Calculated properties

Within DFT (LDA), hexagonal Ba2 Cl2 P1 Tl1 (P-6m2, hexagonal) (+4.5% biaxial strain in (0001), no Poisson relaxation) is found to have an effective mass of electrons of 0.29 m₀.

Cu2SnSb (P-6m2) was studied in AM05, where its mean atomic volume equals 19 Å^3/atom.

Within DFT-PBEsol, orthorhombic As4 B1 Ga4 P1 (Imm2, orthorhombic) ((100)-plane biaxial strain: +1%) is found to have a mean atomic volume of 20 Å^3/atom.

Within DFT (r2SCAN), rhombohedral Ge3 Si10 Sn1 (R3m, rhombohedral) ((0001)-plane biaxial strain: -1%) is found to have a density of states within about 0.4 eV of the Fermi energy of 0.087 states/eV per atom, a strain energy of 2.887 meV atom⁻¹ and a mean biaxial stress (tension positive) of -2.050 GPa.

Experiment gives unstrained Pb1 S1 (halite, Fm-3m) an electron mass of 0.16 m_e (density-of-states). Within r2SCAN-L, hexagonal Pb1 S1 (P63mc, hexagonal) (+2% biaxial strain in (0001), no Poisson relaxation) is found to have an effective mass of electrons of 0.24 m₀.

ZnGaF5 (Immm) was studied in DFT-PBEsol, where its mean atomic volume equals 13 Å^3/atom.

Within DFT (r2SCAN), Ti8Ni3Ag (P4/mmm) is found to have a density of states within about 0.4 eV of the Fermi energy of 0.754 states/eV per atom, a Voigt–Reuss–Hill shear modulus of 59.18 GPa, a Young's modulus (Voigt–Reuss–Hill average) of 155.9 GPa, an elastic stiffness coefficient c11 of 238.9 GPa, an elastic stiffness coefficient c12 of 78.19 GPa and an elastic stiffness coefficient c13 of 119.3 GPa.

Within M05-2X, MgZnS2 (Pmc21) is found to have a calculated Eg of 6.1 eV.